Calculated properties

Within Boltzmann equation in r2SCAN+U, Cu<sub>2</sub>CoO<sub>4</sub> (space group Fd-3m) (remark: without scattering by electrons or spins) is found to have a ratio of maximum to minimum directional lattice thermal conductivity at room temperature from the Boltzmann transport equation with r2SCAN+U of 1.00, a lattice thermal conductivity along the least conductive direction at room temperature (BTE, r2SCAN+U) of 40.15 W m⁻¹ K⁻¹ and a mean phonon thermal conductivity κ<sub>ph</sub> at room temperature calculated using r2SCAN with a Hubbard U correction of 40.15 W m⁻¹ K⁻¹.

Cu<sub>3</sub>MgV<sub>4</sub>O<sub>14</sub> (space group P1) was studied in Boltzmann equation in r2SCAN+U (remark: without scattering by spins), where its ratio of maximum to minimum directional lattice thermal conductivity at room temperature from the Boltzmann transport equation with r2SCAN+U equals 1.89, its lattice thermal conductivity along the least conductive direction at room temperature (BTE, r2SCAN+U) equals 0.98 W m⁻¹ K⁻¹, its average lattice thermal conductivity at room temperature from the Boltzmann transport equation with r2SCAN+U equals 1.52 W m⁻¹ K⁻¹ and its orientationally averaged lattice contribution to the thermal conductivity for a crystallite size of 20 nm at room temperature (DFT+U, r2SCAN functional) equals 1.25 W m⁻¹ K⁻¹.

Within Boltzmann equation in r2SCAN+U, ilmenite nickel titanate (remark: without scattering by spins) is found to have a ratio of maximum to minimum directional lattice thermal conductivity at room temperature from the Boltzmann transport equation with r2SCAN+U of 1.05, a lattice thermal conductivity along the least conductive direction at room temperature (BTE, r2SCAN+U) of 12.00 W m⁻¹ K⁻¹, an average lattice thermal conductivity at room temperature from the Boltzmann transport equation with r2SCAN+U of 12.19 W m⁻¹ K⁻¹ and an orientationally averaged lattice contribution to the thermal conductivity for a crystallite size of 20 nm at room temperature (DFT+U, r2SCAN functional) of 4.3 W m⁻¹ K⁻¹.

LiNi<sub>2</sub>O<sub>4</sub> (space group Imma) was studied in Boltzmann equation in r2SCAN+U (remark: without scattering by spins), where its ratio of maximum to minimum directional lattice thermal conductivity at room temperature from the Boltzmann transport equation with r2SCAN+U equals 1.26, its lattice thermal conductivity along the least conductive direction at room temperature (BTE, r2SCAN+U) equals 23.07 W m⁻¹ K⁻¹ and its average lattice thermal conductivity at room temperature from the Boltzmann transport equation with r2SCAN+U equals 25.12 W m⁻¹ K⁻¹.

Within Boltzmann equation in r2SCAN+U, LaCrTeO<sub>6</sub> (space group P-31c) (remark: without scattering by spins) is found to have a ratio of maximum to minimum directional lattice thermal conductivity at room temperature from the Boltzmann transport equation with r2SCAN+U of 1.37, a lattice thermal conductivity along the least conductive direction at room temperature (BTE, r2SCAN+U) of 6.26 W m⁻¹ K⁻¹ and a mean phonon thermal conductivity κ<sub>ph</sub> at room temperature calculated using r2SCAN with a Hubbard U correction of 7.82 W m⁻¹ K⁻¹.

Within Boltzmann equation in r2SCAN+U, orthorhombic dysprosium chromite (remark: without scattering by spins) is found to have a ratio of maximum to minimum directional lattice thermal conductivity at room temperature from the Boltzmann transport equation with r2SCAN+U of 1.07, a lattice thermal conductivity along the least conductive direction at room temperature (BTE, r2SCAN+U) of 9.31 W m⁻¹ K⁻¹ and a mean phonon thermal conductivity κ<sub>ph</sub> at room temperature calculated using r2SCAN with a Hubbard U correction of 9.57 W m⁻¹ K⁻¹.

Within Boltzmann equation in r2SCAN+U, Ag<sub>11</sub>V<sub>6</sub>O<sub>26</sub> (space group P-1) (remark: without scattering by spins) is found to have a ratio of maximum to minimum directional lattice thermal conductivity at room temperature from the Boltzmann transport equation with r2SCAN+U of 1.60, a lattice thermal conductivity along the least conductive direction at room temperature (BTE, r2SCAN+U) of 1.08 W m⁻¹ K⁻¹ and a mean phonon thermal conductivity κ<sub>ph</sub> at room temperature calculated using r2SCAN with a Hubbard U correction of 1.34 W m⁻¹ K⁻¹.

Within Boltzmann equation in r2SCAN+U, Li3Ni5O10 (space group P1) (remark: without scattering by spins) is found to have a ratio of maximum to minimum directional lattice thermal conductivity at room temperature from the Boltzmann transport equation with r2SCAN+U of 4.97, a lattice thermal conductivity along the least conductive direction at room temperature (BTE, r2SCAN+U) of 2.70 W m⁻¹ K⁻¹, an average lattice thermal conductivity at room temperature from the Boltzmann transport equation with r2SCAN+U of 9.48 W m⁻¹ K⁻¹ and an orientationally averaged lattice contribution to the thermal conductivity for a crystallite size of 50 nm at room temperature (DFT+U, r2SCAN functional) of 5.9 W m⁻¹ K⁻¹.

Na<sub>4</sub>CuO<sub>3</sub> (space group Cc) was studied in Boltzmann equation in r2SCAN+U (remark: without scattering by spins), where its ratio of maximum to minimum directional lattice thermal conductivity at room temperature from the Boltzmann transport equation with r2SCAN+U equals 1.23, its lattice thermal conductivity along the least conductive direction at room temperature (BTE, r2SCAN+U) equals 1.03 W m⁻¹ K⁻¹, its average lattice thermal conductivity at room temperature from the Boltzmann transport equation with r2SCAN+U equals 1.14 W m⁻¹ K⁻¹ and its orientationally averaged lattice contribution to the thermal conductivity for a crystallite size of 50 nm at room temperature (DFT+U, r2SCAN functional) equals 1.1 W m⁻¹ K⁻¹.

MgNi<sub>2</sub>F<sub>6</sub> (space group P-31m) was studied in Boltzmann equation in r2SCAN+U (remark: without scattering by spins), where its ratio of maximum to minimum directional lattice thermal conductivity at room temperature from the Boltzmann transport equation with r2SCAN+U equals 1.24, its lattice thermal conductivity along the least conductive direction at room temperature (BTE, r2SCAN+U) equals 9.64 W m⁻¹ K⁻¹ and its average lattice thermal conductivity at room temperature from the Boltzmann transport equation with r2SCAN+U equals 11.16 W m⁻¹ K⁻¹.

Within Boltzmann equation in r2SCAN+U, In2V2O7 (space group C2/m) (remark: without scattering by spins) is found to have a ratio of maximum to minimum directional lattice thermal conductivity at room temperature from the Boltzmann transport equation with r2SCAN+U of 1.08, a lattice thermal conductivity along the least conductive direction at room temperature (BTE, r2SCAN+U) of 4.35 W m⁻¹ K⁻¹ and an average lattice thermal conductivity at room temperature from the Boltzmann transport equation with r2SCAN+U of 4.49 W m⁻¹ K⁻¹.

Within Boltzmann equation in r2SCAN+U, Sr6YMn(BO3)6 (space group #2) (remark: without scattering by spins) is found to have a ratio of maximum to minimum directional lattice thermal conductivity at room temperature from the Boltzmann transport equation with r2SCAN+U of 1.12, a lattice thermal conductivity along the least conductive direction at room temperature (BTE, r2SCAN+U) of 1.83 W m⁻¹ K⁻¹ and a mean phonon thermal conductivity κ<sub>ph</sub> at room temperature calculated using r2SCAN with a Hubbard U correction of 1.93 W m⁻¹ K⁻¹.

Within Boltzmann equation in r2SCAN+U, BaSr<sub>2</sub>Y<sub>2</sub>Cu<sub>2</sub>PtO<sub>10</sub> (space group Cm) (remark: without scattering by spins) is found to have a ratio of maximum to minimum directional lattice thermal conductivity at room temperature from the Boltzmann transport equation with r2SCAN+U of 1.51, a lattice thermal conductivity along the least conductive direction at room temperature (BTE, r2SCAN+U) of 1.70 W m⁻¹ K⁻¹, an average lattice thermal conductivity at room temperature from the Boltzmann transport equation with r2SCAN+U of 2.23 W m⁻¹ K⁻¹ and an orientationally averaged lattice contribution to the thermal conductivity for a crystallite size of 20 nm at room temperature (DFT+U, r2SCAN functional) of 1.48 W m⁻¹ K⁻¹.

trilayer nickelate La438 was studied in Boltzmann equation in r2SCAN+U (remark: without scattering by spins), where its ratio of maximum to minimum directional lattice thermal conductivity at room temperature from the Boltzmann transport equation with r2SCAN+U equals 1.95, its lattice thermal conductivity along the least conductive direction at room temperature (BTE, r2SCAN+U) equals 3.18 W m⁻¹ K⁻¹, its average lattice thermal conductivity at room temperature from the Boltzmann transport equation with r2SCAN+U equals 5.20 W m⁻¹ K⁻¹ and its orientationally averaged lattice contribution to the thermal conductivity for a crystallite size of 50 nm at room temperature (DFT+U, r2SCAN functional) equals 3.6 W m⁻¹ K⁻¹.

Within Boltzmann equation in r2SCAN+U, cubic perovskite strontium manganite (remark: without scattering by spins) is found to have a ratio of maximum to minimum directional lattice thermal conductivity at room temperature from the Boltzmann transport equation with r2SCAN+U of 1.00, a lattice thermal conductivity along the least conductive direction at room temperature (BTE, r2SCAN+U) of 8.24 W m⁻¹ K⁻¹ and a mean phonon thermal conductivity κ<sub>ph</sub> at room temperature calculated using r2SCAN with a Hubbard U correction of 8.20 W m⁻¹ K⁻¹.

Within Boltzmann equation in r2SCAN+U, Ni<sub>2</sub>Ge<sub>3</sub>O<sub>8</sub> (space group C2/m) (remark: without scattering by spins) is found to have a ratio of maximum to minimum directional lattice thermal conductivity at room temperature from the Boltzmann transport equation with r2SCAN+U of 1.69, a lattice thermal conductivity along the least conductive direction at room temperature (BTE, r2SCAN+U) of 13.66 W m⁻¹ K⁻¹ and a mean phonon thermal conductivity κ<sub>ph</sub> at room temperature calculated using r2SCAN with a Hubbard U correction of 18.6 W m⁻¹ K⁻¹.

Ba<sub>4</sub>Mn<sub>3</sub>O<sub>10</sub> (space group Cmce) was studied in Boltzmann equation in r2SCAN+U (remark: without scattering by spins), where its ratio of maximum to minimum directional lattice thermal conductivity at room temperature from the Boltzmann transport equation with r2SCAN+U equals 1.69, its r2SCAN+U phonon thermal conductivity at room temperature in the direction of poorest heat conduction equals 2.27 W m⁻¹ K⁻¹ and its average lattice thermal conductivity at room temperature from the Boltzmann transport equation with r2SCAN+U equals 3.00 W m⁻¹ K⁻¹.

Ni<sub>2</sub>FeTi<sub>3</sub>(PO<sub>4</sub>)<sub>6</sub> (space group R3) was studied in Boltzmann equation in r2SCAN+U (remark: without scattering by spins), where its ratio of maximum to minimum directional lattice thermal conductivity at room temperature from the Boltzmann transport equation with r2SCAN+U equals 1.16, its lattice thermal conductivity along the least conductive direction at room temperature (BTE, r2SCAN+U) equals 2.26 W m⁻¹ K⁻¹ and its mean phonon thermal conductivity κ<sub>ph</sub> at room temperature calculated using r2SCAN with a Hubbard U correction equals 2.50 W m⁻¹ K⁻¹.

Within Boltzmann equation in r2SCAN+U, Sr2Pb2CuFeO6 (space group Pnc2) (remark: without scattering by spins) is found to have a ratio of maximum to minimum directional lattice thermal conductivity at room temperature from the Boltzmann transport equation with r2SCAN+U of 1.53, a lattice thermal conductivity along the least conductive direction at room temperature (BTE, r2SCAN+U) of 1.36 W m⁻¹ K⁻¹ and a mean phonon thermal conductivity κ<sub>ph</sub> at room temperature calculated using r2SCAN with a Hubbard U correction of 1.77 W m⁻¹ K⁻¹.

LaMoO<sub>3</sub> (space group Pnma) was studied in Boltzmann equation in r2SCAN+U (remark: without scattering by spins), where its ratio of maximum to minimum directional lattice thermal conductivity at room temperature from the Boltzmann transport equation with r2SCAN+U equals 1.08, its lattice thermal conductivity along the least conductive direction at room temperature (BTE, r2SCAN+U) equals 4.99 W m⁻¹ K⁻¹ and its mean phonon thermal conductivity κ<sub>ph</sub> at room temperature calculated using r2SCAN with a Hubbard U correction equals 5.20 W m⁻¹ K⁻¹.

Within Boltzmann equation in r2SCAN+U, MgVO2 (space group R-3m) (remark: without scattering by spins) is found to have a ratio of maximum to minimum directional lattice thermal conductivity at room temperature from the Boltzmann transport equation with r2SCAN+U of 1.09, a lattice thermal conductivity along the least conductive direction at room temperature (BTE, r2SCAN+U) of 30.14 W m⁻¹ K⁻¹, an average lattice thermal conductivity at room temperature from the Boltzmann transport equation with r2SCAN+U of 31.00 W m⁻¹ K⁻¹ and an orientationally averaged lattice contribution to the thermal conductivity for a crystallite size of 20 nm at room temperature (DFT+U, r2SCAN functional) of 11.6 W m⁻¹ K⁻¹.

GaV<sub>3</sub>O<sub>8</sub> (space group Cm) was studied in Boltzmann equation in r2SCAN+U (remark: without scattering by spins), where its ratio of maximum to minimum directional lattice thermal conductivity at room temperature from the Boltzmann transport equation with r2SCAN+U equals 2.33, its lattice thermal conductivity along the least conductive direction at room temperature (BTE, r2SCAN+U) equals 2.30 W m⁻¹ K⁻¹ and its mean phonon thermal conductivity κ<sub>ph</sub> at room temperature calculated using r2SCAN with a Hubbard U correction equals 3.61 W m⁻¹ K⁻¹.

MgFeTi(PO<sub>4</sub>)<sub>3</sub> (space group R3c) was studied in Boltzmann equation in r2SCAN+U (remark: without scattering by spins), where its ratio of maximum to minimum directional lattice thermal conductivity at room temperature from the Boltzmann transport equation with r2SCAN+U equals 1.10, its lattice thermal conductivity along the least conductive direction at room temperature (BTE, r2SCAN+U) equals 3.14 W m⁻¹ K⁻¹ and its mean phonon thermal conductivity κ<sub>ph</sub> at room temperature calculated using r2SCAN with a Hubbard U correction equals 3.36 W m⁻¹ K⁻¹.

Within Boltzmann equation in r2SCAN+U, NiAu<sub>2</sub>GeO<sub>4</sub> (space group P2/m) (remark: without scattering by spins) is found to have a ratio of maximum to minimum directional lattice thermal conductivity at room temperature from the Boltzmann transport equation with r2SCAN+U of 1.62, a lattice thermal conductivity along the least conductive direction at room temperature (BTE, r2SCAN+U) of 14.72 W m⁻¹ K⁻¹ and a mean phonon thermal conductivity κ<sub>ph</sub> at room temperature calculated using r2SCAN with a Hubbard U correction of 19.2 W m⁻¹ K⁻¹.

Cu<sub>6</sub>CoO<sub>8</sub>Cl (space group Fm-3m) was studied in Boltzmann equation in r2SCAN+U (remark: without scattering by electrons or spins; metallic, and in good metals electrons carry most of the heat; the lattice part leaves out scattering by electrons, so may be too high), where its ratio of maximum to minimum directional lattice thermal conductivity at room temperature from the Boltzmann transport equation with r2SCAN+U equals 1.00, its lattice thermal conductivity along the least conductive direction at room temperature (BTE, r2SCAN+U) equals 11.23 W m⁻¹ K⁻¹ and its mean phonon thermal conductivity κ<sub>ph</sub> at room temperature calculated using r2SCAN with a Hubbard U correction equals 11.23 W m⁻¹ K⁻¹.

Within Boltzmann equation in r2SCAN+U, crednerite (CuMnO<sub>2</sub>) (remark: without scattering by spins) is found to have a ratio of maximum to minimum directional lattice thermal conductivity at room temperature from the Boltzmann transport equation with r2SCAN+U of 3.05, a lattice thermal conductivity along the least conductive direction at room temperature (BTE, r2SCAN+U) of 10.23 W m⁻¹ K⁻¹ and a mean phonon thermal conductivity κ<sub>ph</sub> at room temperature calculated using r2SCAN with a Hubbard U correction of 23.36 W m⁻¹ K⁻¹.

Gd<sub>2</sub>W<sub>4</sub>O<sub>15</sub> (space group P2<sub>1</sub>/c) was studied in Boltzmann equation in r2SCAN+U (remark: without scattering by spins), where its ratio of maximum to minimum directional lattice thermal conductivity at room temperature from the Boltzmann transport equation with r2SCAN+U equals 1.53, its lattice thermal conductivity along the least conductive direction at room temperature (BTE, r2SCAN+U) equals 0.78 W m⁻¹ K⁻¹ and its average lattice thermal conductivity at room temperature from the Boltzmann transport equation with r2SCAN+U equals 1.01 W m⁻¹ K⁻¹.

Within Boltzmann equation in r2SCAN+U, chromium tantalate (CrTaO<sub>4</sub>) (space group C2/m) (remark: without scattering by spins) is found to have a ratio of maximum to minimum directional lattice thermal conductivity at room temperature from the Boltzmann transport equation with r2SCAN+U of 1.80, a lattice thermal conductivity along the least conductive direction at room temperature (BTE, r2SCAN+U) of 18.35 W m⁻¹ K⁻¹ and a mean phonon thermal conductivity κ<sub>ph</sub> at room temperature calculated using r2SCAN with a Hubbard U correction of 23.87 W m⁻¹ K⁻¹.

ZnFeSn<sub>2</sub>O<sub>6</sub> (space group P1) was studied in Boltzmann equation in r2SCAN+U (remark: without scattering by spins), where its ratio of maximum to minimum directional lattice thermal conductivity at room temperature from the Boltzmann transport equation with r2SCAN+U equals 1.34, its lattice thermal conductivity along the least conductive direction at room temperature (BTE, r2SCAN+U) equals 5.57 W m⁻¹ K⁻¹ and its mean phonon thermal conductivity κ<sub>ph</sub> at room temperature calculated using r2SCAN with a Hubbard U correction equals 6.60 W m⁻¹ K⁻¹.

Within Boltzmann equation in r2SCAN+U, monoclinic double perovskite Lu<sub>2</sub>NiMnO<sub>6</sub> (remark: without scattering by spins) is found to have a ratio of maximum to minimum directional lattice thermal conductivity at room temperature from the Boltzmann transport equation with r2SCAN+U of 1.14, a lattice thermal conductivity along the least conductive direction at room temperature (BTE, r2SCAN+U) of 5.98 W m⁻¹ K⁻¹ and a mean phonon thermal conductivity κ<sub>ph</sub> at room temperature calculated using r2SCAN with a Hubbard U correction of 6.43 W m⁻¹ K⁻¹.

Within Boltzmann equation in r2SCAN+U, MgNi4O8 (space group R-3m) (remark: without scattering by spins) is found to have a ratio of maximum to minimum directional lattice thermal conductivity at room temperature from the Boltzmann transport equation with r2SCAN+U of 4.59, a lattice thermal conductivity along the least conductive direction at room temperature (BTE, r2SCAN+U) of 9.68 W m⁻¹ K⁻¹ and an average lattice thermal conductivity at room temperature from the Boltzmann transport equation with r2SCAN+U of 32.86 W m⁻¹ K⁻¹.

MgMnO<sub>4</sub> (space group Cmcm) was studied in Boltzmann equation in r2SCAN+U (remark: without scattering by electrons or spins; metallic, and in good metals electrons carry most of the heat; the lattice part leaves out scattering by electrons, so may be too high), where its ratio of maximum to minimum directional lattice thermal conductivity at room temperature from the Boltzmann transport equation with r2SCAN+U equals 1.57, its lattice thermal conductivity along the least conductive direction at room temperature (BTE, r2SCAN+U) equals 5.31 W m⁻¹ K⁻¹ and its mean phonon thermal conductivity κ<sub>ph</sub> at room temperature calculated using r2SCAN with a Hubbard U correction equals 6.47 W m⁻¹ K⁻¹.